DFT results

Q: What does r²SCAN give for ordered Zr0.4Ti0.6N (#139) ((001) in-plane biaxial strain of +1.5%, no out-of-plane cell relaxation)?
A: The density of states within about 0.2 eV of the Fermi level is 0.429 states/eV per atom.

Task: estimate the WC result for ordered Zr0.5Ti0.5Si (#11) ((100) in-plane biaxial strain of +3%, no out-of-plane cell relaxation).
Answer: density of states within about 0.2 eV of the Fermi level 0.306 states/eV per atom

Task: estimate the r²SCAN result for HgBa2CuO4 (P4/mmm).
Answer: density of states within about 0.2 eV of the Fermi level 0.088 states/eV per atom

Task: estimate the GGA-PBE result for TaVS5 (Pm).
Answer: density of states within about 0.2 eV of the Fermi level 0.481 states/eV per atom

Q: What does GGA-PBE give for BiRuO3 (R3c) (-3% biaxial strain in the (0001) plane)?
A: The density of states within about 0.2 eV of the Fermi level is 0.783 states/eV per atom, the energy relative to the unstrained cell is 16.35 meV/atom and the mean in-plane stress, positive in tension is -5.299 GPa.

Task: estimate the r²SCAN result for ZrSi3C2Ge2 (#35) (pressurized to 5 GPa).
Answer: density of states within about 0.2 eV of the Fermi level 0.208 states/eV per atom

Task: estimate the GGA-PBEsol result for MnFePtNi5 (#123) (ε_biax = -0.5% in the (100) plane).
Answer: density of states within about 0.2 eV of the Fermi level 0.809 states/eV per atom, spin polarisation near the Fermi level -27.88 %, largest spin moment on one atom 3.163 μB, energy relative to the unstrained cell 0.617 meV/atom and mean in-plane stress, positive in tension -1.451 GPa

Task: estimate the LDA result for Ta6CN2 (#12).
Answer: density of states within about 0.2 eV of the Fermi level 0.404 states/eV per atom

Task: estimate the rVV10 result for Ge2C3 (#166) (cell parameters taken from Si2C3).
Answer: density of states within about 0.2 eV of the Fermi level 0.151 states/eV per atom

Task: estimate the PW91 result for Cu.
Answer: density of states within about 0.2 eV of the Fermi level 0.306 states/eV per atom and mean Fermi velocity 10.84 10⁵ m/s

Q: What does GGA-PBE give for Au4Li (#166) (ε_biax = -1.5% in the (0001) plane)?
A: The density of states within about 0.2 eV of the Fermi level is 0.274 states/eV per atom, the energy relative to the unstrained cell is 3.245 meV/atom and the mean in-plane stress, positive in tension is -2.025 GPa.

Task: estimate the PBE+SOC result for TiTaGe2Si2 (#22) (sheared by +1.5% between the [010] and [001] axes).
Answer: density of states within about 0.2 eV of the Fermi level 0.289 states/eV per atom

Q: What does GGA-PBE give for SrGaNO2 (P4/mmm)?
A: The density of states within about 0.2 eV of the Fermi level is 1.054 states/eV per atom.

Task: estimate the GGA-PBE result for LaTl2 (#194).
Answer: density of states within about 0.2 eV of the Fermi level 0.616 states/eV per atom

Task: estimate the PBE+D3(BJ) result for ReSTe (#187) (pressurized to 2 GPa).
Answer: density of states within about 0.2 eV of the Fermi level 0.876 states/eV per atom

Task: estimate the GGA-PBEsol result for HfV2Si3 (#65).
Answer: density of states within about 0.2 eV of the Fermi level 0.604 states/eV per atom

Q: What does PW91 give for a 2D sheet of PbSnGeTe4?
A: The density of states within about 0.2 eV of the Fermi level is 0.520 states/eV per atom.

Task: estimate the rev-vdW-DF2 result for CdSiTe2 (#187) (remark: doubtful).
Answer: density of states within about 0.2 eV of the Fermi level 0.106 states/eV per atom

Task: estimate the GGA-PBE result for WGeSi (#107).
Answer: density of states within about 0.2 eV of the Fermi level 0.175 states/eV per atom and mean Fermi velocity 4.761 10⁵ m/s

Task: estimate the GGA-PBE result for Mn6ZnGe (#123) (remark: not the ground state).
Answer: density of states within about 0.2 eV of the Fermi level 1.205 states/eV per atom, spin polarisation near the Fermi level 35.69 % and largest spin moment on one atom 2.044 μB

Task: estimate the GGA-PBEsol result for TiTaO4 (#115).
Answer: density of states within about 0.2 eV of the Fermi level 0.738 states/eV per atom, spin polarisation near the Fermi level 81.78 % and largest spin moment on one atom 0.666 μB

Q: What does GGA-PBE give for GeSiCSn (#25)?
A: The density of states within about 0.2 eV of the Fermi level is 0.265 states/eV per atom and the mean Fermi velocity is 8.322 10⁵ m/s.

Q: What does LDA (VWN) give for PtNiSi2 (#99)?
A: The density of states within about 0.2 eV of the Fermi level is 0.246 states/eV per atom and the mean Fermi velocity is 5.796 10⁵ m/s.

Q: What does PW91 give for MoN (#186) (wurtzite input cell)?
A: The density of states within about 0.2 eV of the Fermi level is 0.638 states/eV per atom and the mean Fermi velocity is 3.355 10⁵ m/s.